Task: estimate the vdW-DF2 result for LaNi<sub>2</sub>Ga (space group R-3m) (in the unit cell of LaNi<sub>2</sub>Si).
Answer: mean Fermi speed 4.194 10⁵ m/s

Task: estimate the WC result for RuIrGa<sub>2</sub> (space group Fm-3m) (remark: doubtful).
Answer: mean Fermi speed 7.076 10⁵ m/s

Q: What does PBEsol give for InYSn<sub>2</sub> (space group P4/mmm) (remark: doubtful)?
A: The mean Fermi speed is 7.456 10⁵ m/s.

Task: estimate the HSE06 result for AuSn<sub>2</sub>In (space group I4/mmm) (in the unit cell of AuAg<sub>2</sub>In) (remark: doubtful).
Answer: mean Fermi speed 15.76 10⁵ m/s

Q: What does PBEsol give for TiZn<sub>3</sub> (space group P4/mmm) (remark: doubtful)?
A: The mean Fermi speed is 4.922 10⁵ m/s.

Q: What does LAK give for L10 NiFe (space group P4/mmm) (remark: doubtful)?
A: The mean Fermi speed is 4.424 10⁵ m/s.

Task: estimate the r2SCAN-L result for ZrInZn<sub>2</sub> (space group P4/mmm) (remark: doubtful).
Answer: mean Fermi speed 6.020 10⁵ m/s

Task: estimate the rSCAN result for HfTiRu<sub>2</sub> (space group Fm-3m) (remark: doubtful).
Answer: mean Fermi speed 5.168 10⁵ m/s